{"formula": "reaction Ru(PhEt)(chd)(g) + 11 O2(g) → Ru(s) + C6H6(g) + 8 CO2(g) + 6 H2O(g)", "case": "PhEt: ethylbenzene, chd: 1,3-cyclohexadiene", "xc": "r²SCAN+rVV10//rev-vdW-DF2", "remark": "this method missed its lab check, putting depositions too far uphill", "electronic reaction energy [eV]": -45.45, "reaction free energy with each gas at 1 bar (200 °C) [eV]": -47.17, "reaction free energy with each gas at 1 bar (300 °C) [eV]": -47.58, "reaction free energy with each gas at 1 bar (400 °C) [eV]": -47.98}
{"formula": "the reaction Rh(EtCp)(chd)(g) + 26 H2O(g) → Rh(s) + 13 CO2(g) + 69/2 H2(g)", "case": "chd: 1,3-cyclohexadiene", "xc": "rev-vdW-DF2", "remark": "this method missed its lab check, putting depositions too far uphill", "electronic reaction energy [eV]": 12.07, "reaction free energy with each gas at 1 bar (200 °C) [eV]": -4.52, "reaction free energy with each gas at 1 bar (300 °C) [eV]": -6.70, "reaction free energy with each gas at 1 bar (400 °C) [eV]": -8.98}
{"formula": "reaction MoO2I2(g) + 2 N2H4(g) → Mo(s) + 2 H2(g) + 2 N2(g) + 2 H2O(g) + 2 I(g)", "xc": "optB88-vdW//rev-vdW-DF2", "remark": "this method missed its lab check, putting depositions too far uphill", "electronic reaction energy [eV]": 2.39, "reaction free energy with each gas at 1 bar (200 °C) [eV]": -1.09, "reaction free energy with each gas at 1 bar (300 °C) [eV]": -1.69, "reaction free energy with each gas at 1 bar (400 °C) [eV]": -2.30}
{"formula": "reaction IrCl(CO)3(g) + HCOOH(g) → Ir(s) + CO2(g) + 3 CO(g) + 1/2 H2(g) + HCl(g)", "xc": "r²SCAN+rVV10//rev-vdW-DF2", "remark": "this method missed its lab check, putting depositions too far uphill", "electronic reaction energy [eV]": 2.09, "reaction free energy with each gas at 1 bar (200 °C) [eV]": -0.40, "reaction free energy with each gas at 1 bar (300 °C) [eV]": -0.85, "reaction free energy with each gas at 1 bar (400 °C) [eV]": -1.29}